Calculated properties

We ran PBE on Se substituting for I (4-fold site) in BaI2 in P-62m (16.7% Se) (remark: doubtful) and found that its highest spin magnetic moment among all atomic sites is 0.249 μ_B.